First-principles data

## bcc Mo, Mn$_{\mathrm{Mo}}$ center
GGA-PBEsol results
remark: a doubtful electronic state; this method missed its lab check
formation energy change ΔE$_{form}$ for a -1.5% hydrostatic change in cell volume: -93 meV
formation energy change ΔE$_{form}$ for a +1.5% hydrostatic change in cell volume: 83 meV
change in defect formation energy at +2% biaxial strain in the (110) plane: 105 meV
formation energy relative to the unstrained crystal at -1% strain under [100] uniaxial stress: -32 meV
formation energy relative to the unstrained crystal at +1% strain under [100] uniaxial stress: 25 meV

## C (Fd-3m), B$_{\mathrm{C}}$–V$_{\mathrm{C}}$ complex, in its lowest form at each charge
HSE06 hybrid DFT results
ΔE^f (q = 0, hydrostatic, ΔV/V$_{0}$ = -1.5%): 59 meV
ΔE^f (q = 0, hydrostatic, ΔV/V$_{0}$ = +1.5%): -73 meV
formation energy shift for q = 0 under +2% in-plane biaxial strain on (001), energetically preferred orientation: -304 meV
ΔE$_{form}$ (-1% strain, uniaxial stress ∥ [110], q = 0, most stable orientation): -22 meV
ΔE$_{form}$ (+1% strain, uniaxial stress ∥ [110], q = 0, most stable orientation): -131 meV

## wurtzite AlN (P6$_{3}$mc), O$_{\mathrm{N}}$–O$_{\mathrm{N}}$ complex, in its lowest form at each charge
HSE06 hybrid DFT results
remark: the pair may not be bound; not checked against measurements
formation enthalpy change ΔH$_{f}$ of the defect (q = +2, E$_{F}$ = E$_{VBM}$) at -1.5% hydrostatic volumetric strain: -20 meV
formation enthalpy change ΔH$_{f}$ of the defect (q = +2, E$_{F}$ = E$_{VBM}$) at +1.5% hydrostatic volumetric strain: 18 meV
formation energy at -2% (001) biaxial strain relative to the unstrained crystal, charge state +2, Fermi level at the valence band maximum: -373 meV
formation energy at +2% (001) biaxial strain relative to the unstrained crystal, charge state +2, Fermi level at the valence band maximum: 351 meV
strain-induced shift in formation energy for the lowest-energy defect orientation, uniaxial stress along [100], -1% strain, q = +2, E$_{F}$ = E$_{VBM}$: -76 meV
strain-induced shift in formation energy for the lowest-energy defect orientation, uniaxial stress along [100], +1% strain, q = +2, E$_{F}$ = E$_{VBM}$: 65 meV

## monoclinic Ga$_{2}$O$_{3}$, Mn$_{\mathrm{Ga}}$ center, in its lowest form at each charge
HSE06 hybrid DFT results
remark: the supercell may bias an open shell's anisotropy; not checked against measurements
ΔE^f (q = 0, hydrostatic, ΔV/V$_{0}$ = -1.5%): 20 meV
ΔE^f (q = 0, hydrostatic, ΔV/V$_{0}$ = +1.5%): -20 meV
formation enthalpy change of the defect in charge state 0 with -2% equibiaxial strain in the (001) plane: 34 meV
formation enthalpy change of the defect in charge state 0 with +2% equibiaxial strain in the (001) plane: -42 meV
ΔE^f (q = 0, σ ∥ [100], ε = -1%): -19 meV
ΔE^f (q = 0, σ ∥ [100], ε = +1%): 16 meV

## sinoite (Si$_{2}$N$_{2}$O), F$_{\mathrm{O}}$ center, in its lowest form at each charge
HSE06 hybrid DFT results
remark: not checked against measurements
formation enthalpy change ΔH$_{f}$ of the defect (q = -1, E$_{F}$ = E$_{VBM}$) at -1.5% hydrostatic volumetric strain: -40 meV
formation enthalpy change ΔH$_{f}$ of the defect (q = -1, E$_{F}$ = E$_{VBM}$) at +1.5% hydrostatic volumetric strain: 58 meV
formation energy at -2% (001) biaxial strain relative to the unstrained crystal, charge state -1, Fermi level at the valence band maximum: -183 meV
formation energy at +2% (001) biaxial strain relative to the unstrained crystal, charge state -1, Fermi level at the valence band maximum: 256 meV
change in defect formation energy at -1% strain under uniaxial stress along [100], charge state -1, Fermi level at the VBM: -86 meV
change in defect formation energy at +1% strain under uniaxial stress along [100], charge state -1, Fermi level at the VBM: 77 meV

## wurtzite ZnO, N$_{\mathrm{O}}$–H$_{\mathrm{i}}$ complex, in its lowest form at each charge
HSE06 hybrid DFT results
remark: not checked against measurements
ΔE^f (q = 0, hydrostatic, ΔV/V$_{0}$ = -1.5%): 40 meV
ΔE^f (q = 0, hydrostatic, ΔV/V$_{0}$ = +1.5%): -40 meV
formation enthalpy change of the defect in charge state 0 with -2% equibiaxial strain in the (001) plane: 0 meV
formation enthalpy change of the defect in charge state 0 with +2% equibiaxial strain in the (001) plane: -12 meV
ΔE$_{form}$ (-1% strain, uniaxial stress ∥ [100], q = 0, most stable orientation): -14 meV
ΔE$_{form}$ (+1% strain, uniaxial stress ∥ [100], q = 0, most stable orientation): -28 meV

## monoclinic HfO$_{2}$ (P2$_{1}$/c), Ti$_{\mathrm{Hf}}$–H$_{\mathrm{i}}$ complex, in its lowest form at each charge
HSE06 hybrid DFT results
remark: the supercell may bias an open shell's anisotropy; not checked against measurements
ΔE^f (q = 0, hydrostatic, ΔV/V$_{0}$ = -1.5%): -43 meV
ΔE^f (q = 0, hydrostatic, ΔV/V$_{0}$ = +1.5%): 36 meV
formation enthalpy change of the defect in charge state 0 with -2% equibiaxial strain in the (001) plane: 7 meV
formation enthalpy change of the defect in charge state 0 with +2% equibiaxial strain in the (001) plane: -21 meV
ΔE^f (q = 0, σ ∥ [100], ε = -1%): 10 meV
ΔE^f (q = 0, σ ∥ [100], ε = +1%): -14 meV

## zinc-blende SiGe (F-43m), Mn$_{\mathrm{i}}$ center, an ordered alloy, in its lowest form at each charge
HSE06 hybrid DFT results
remark: not checked against measurements
formation enthalpy change ΔH$_{f}$ of the defect (q = +1, E$_{F}$ = E$_{VBM}$) at -1.5% hydrostatic volumetric strain: 77 meV
formation enthalpy change ΔH$_{f}$ of the defect (q = +1, E$_{F}$ = E$_{VBM}$) at +1.5% hydrostatic volumetric strain: -74 meV
change in defect formation energy at -2% biaxial strain in the (001) plane, most favorable orientation, charge state +1, Fermi level at the VBM: 206 meV
change in defect formation energy at +2% biaxial strain in the (001) plane, most favorable orientation, charge state +1, Fermi level at the VBM: 15 meV
strain-induced shift in formation energy for the lowest-energy defect orientation, uniaxial stress along [110], -1% strain, q = +1, E$_{F}$ = E$_{VBM}$: 94 meV
strain-induced shift in formation energy for the lowest-energy defect orientation, uniaxial stress along [110], +1% strain, q = +1, E$_{F}$ = E$_{VBM}$: 3 meV

## beta-Si3N4 (P63/m), vacancy of N next to a vacancy of Si, in its lowest form at each charge
HSE06 hybrid DFT results
remark: not checked against measurements
formation enthalpy change ΔH$_{f}$ of the defect (q = -3, E$_{F}$ = E$_{VBM}$) at -1.5% hydrostatic volumetric strain: -54 meV
formation enthalpy change ΔH$_{f}$ of the defect (q = -3, E$_{F}$ = E$_{VBM}$) at +1.5% hydrostatic volumetric strain: 10 meV
formation energy at -2% (001) biaxial strain relative to the unstrained crystal, charge state -3, Fermi level at the valence band maximum: -504 meV
formation energy at +2% (001) biaxial strain relative to the unstrained crystal, charge state -3, Fermi level at the valence band maximum: 103 meV
strain-induced shift in formation energy for the lowest-energy defect orientation, uniaxial stress along [100], -1% strain, q = -3, E$_{F}$ = E$_{VBM}$: -116 meV
strain-induced shift in formation energy for the lowest-energy defect orientation, uniaxial stress along [100], +1% strain, q = -3, E$_{F}$ = E$_{VBM}$: -62 meV

## L12 ScAl$_{3}$, Ta$_{\mathrm{Al}}$ center
GGA-PBEsol results
remark: not checked against measurements
formation energy change ΔE$_{form}$ for a -1.5% hydrostatic change in cell volume: 57 meV
formation energy change ΔE$_{form}$ for a +1.5% hydrostatic change in cell volume: -54 meV
strain-induced change in formation energy for the most favourable defect orientation, (001) biaxial strain of -2%: 14 meV
strain-induced change in formation energy for the most favourable defect orientation, (001) biaxial strain of +2%: -172 meV
strain-induced shift in formation energy for the lowest-energy defect orientation, uniaxial stress along [100], -1% strain: 2 meV
strain-induced shift in formation energy for the lowest-energy defect orientation, uniaxial stress along [100], +1% strain: -62 meV

## diamond cubic Si (Fd-3m), Ru$_{\mathrm{i}}$ center, in its lowest form at each charge
HSE06 hybrid DFT results
ΔE^f (q = 0, hydrostatic, ΔV/V$_{0}$ = -1.5%): 26 meV
ΔE^f (q = 0, hydrostatic, ΔV/V$_{0}$ = +1.5%): -24 meV
formation energy shift for q = 0 under -2% in-plane biaxial strain on (001), energetically preferred orientation: 37 meV
formation energy shift for q = 0 under +2% in-plane biaxial strain on (001), energetically preferred orientation: -45 meV
ΔE$_{form}$ (-1% strain, uniaxial stress ∥ [110], q = 0, most stable orientation): 9 meV
ΔE$_{form}$ (+1% strain, uniaxial stress ∥ [110], q = 0, most stable orientation): -11 meV

## 4H-SiC, Cl$_{\mathrm{C}}$ center, in its lowest form at each charge
HSE06 hybrid DFT results
remark: not checked against measurements
formation enthalpy change ΔH$_{f}$ of the defect (q = +2, E$_{F}$ = E$_{VBM}$) at -1.5% hydrostatic volumetric strain: 244 meV
formation enthalpy change ΔH$_{f}$ of the defect (q = +2, E$_{F}$ = E$_{VBM}$) at +1.5% hydrostatic volumetric strain: -241 meV
formation energy at -2% (001) biaxial strain relative to the unstrained crystal, charge state +2, Fermi level at the valence band maximum: 761 meV
formation energy at +2% (001) biaxial strain relative to the unstrained crystal, charge state +2, Fermi level at the valence band maximum: -444 meV
strain-induced shift in formation energy for the lowest-energy defect orientation, uniaxial stress along [100], -1% strain, q = +2, E$_{F}$ = E$_{VBM}$: 240 meV
strain-induced shift in formation energy for the lowest-energy defect orientation, uniaxial stress along [100], +1% strain, q = +2, E$_{F}$ = E$_{VBM}$: -61 meV